Computed values

WMo2VSe8 (tungsten molybdenum vanadium selenide) (P3m1), point defect Se_{i} (q = 0), 36-atom host supercell, chemical potentials taken from the elemental phases / HSE06 (remark: doubtful: it includes the strain energy of another functional's geometry) / formation energy E_f: 2.1 eV